We ran rVV10 on a sheet of PdTeO3 in P21/m, monoclinic (1 monolayer) and found that its conduction band minimum below the vacuum level is 3.82 eV.
When the (10-10) facet of Ca2Cu3 in P-3m1, trigonal (10.6 Å slab) is calculated with HSE06 hybrid DFT (remark: doubtful: it includes the strain energy of another functional's geometry), the surface energy is 0.92 J m⁻².
When the (110) surface of MgWRh2 in P4/mmm (10.1 Å film) is calculated with HISS, the electron work function is 4.48 eV.
We ran MS-B86bl on the (10-10) facet of Hf2Fe3Sn in P63/mmc, hexagonal (13.1 Å slab) and found that its density of states within about 0.2 eV of the Fermi energy is 0.587 states/eV per atom, its spin polarization P close to the Fermi level is -17.64 % and its maximum local spin moment is 2.586 μB.
We ran HSE06 hybrid DFT on a (001) film of Cu3Sn (approximately 10 Å thick, with Al on the outermost Sn sites) and found that its calculated band-gap energy is 0.00 eV.
We ran DFT (PBEsol) on Ba2SnBiO6 in Fm-3m, cubic and found that its density of states within about 0.4 eV of the Fermi energy is 0.107 states/eV per atom, its shear modulus (VRH average) is 77.32 GPa, its E_VRH is 194.4 GPa, its elastic stiffness coefficient c11 is 262.6 GPa, its elastic stiffness coefficient c12 is 68.78 GPa and its elastic stiffness coefficient c44 is 66.45 GPa.
We ran HSE12 on RbNa2Au3Bi2 in R-3m and found that its atomic volume is 28.7 Å³ per atom.
When a Sb_Mg center (site 1 of 2) in Mg2PbMnO6 in R3, rhombohedral (1 out of 8) is calculated with r2SCAN meta-GGA, the lattice parameter a is 5.237 Å, the lattice constant c is 14.12 Å, the mean dopant-site bond length (CN = 6) is 1.981 Å and the change in cell volume per atom is 4.020 %.
We ran DFT-LDA on the (0 0 1) facet of TaRh2 in Cmcm, orthorhombic (5.8 Å slab) and found that its electron work function is 4.74 eV.
We ran HISS on the (1 1 0) facet of NiNbO4 in I41md, tetragonal (9.3 Å slab) and found that its calculated band-gap energy is 1.76 eV.
When H2HgNBr in Pmma, orthorhombic is calculated with rev-vdW-DF2, the formation enthalpy is -0.34 eV atom⁻¹.
When a Vac_Au^{×} center in Y2AuZn in P4/mmm, tetragonal (32-atom supercell, referenced to the pure elements) is calculated with HSE06 hybrid DFT (remark: doubtful: it includes the strain energy of another functional's geometry), the defect formation enthalpy ΔH_f is 2.27 eV.
We ran DFT (PBEsol) on a (101) film of Fe3Pt2Pd (about 10 Å thick ({301} on the underlying tetragonal axes), with Co for the outermost Pt) and found that its net magnetic moment μ is 1.77 μB per atom.
When the (1 0 0) facet of Hf2Ni2Zn3 in C2/m, monoclinic (12.3 Å slab) is calculated with r2SCAN meta-GGA, the density of states within about 0.2 eV of the Fermi energy is 0.588 states/eV per atom.
When the (1 0 0) facet of Cs2N3Br in P4/mbm, tetragonal (9.4 Å slab) is calculated with DFT (PBEsol), the surface energy is 0.16 J m⁻².
We ran SevenNet-0 (machine-learned potential) on the (1 0 0) facet of CaAg2Ga2 in P4/nmm, tetragonal (6.4 Å slab) and found that its surface energy is 0.65 J m⁻².